Simulation summary

- AlAsInP [P3m1]: HSE06@PBE theoretical smallest direct gap 1.940 eV